Simulation summary

Crystal	Symmetry	Theory	Mean electron mass [m_e]
KAlB14	Imma	r2SCAN meta-GGA	0.51
YBS3	P21/c	r2SCAN meta-GGA	1.10
Cs2RhF6	I4/mmm	r2SCAN meta-GGA	13.00
MgCdTe2	Pmn21	r2SCAN+rVV10	0.17
CaNiMoO(PO4)2	Pnma	r2SCAN+U	21.00
TlCu2TeCl8	P-1	r2SCAN+rVV10	2.30
Hf2CoIrSb2	Pm	r2SCAN meta-GGA	2.00
Eu(OH)Br	C2/m	r2SCAN meta-GGA	0.38
CdInAlTeSe3	P1	r2SCAN+rVV10	0.19
RbTa(AsO4)2	C2/m	r2SCAN meta-GGA	1.10
Mo4O11	Pc	r2SCAN+U	1.30
NaLi2LaAs2	P-3m1	r2SCAN meta-GGA	0.54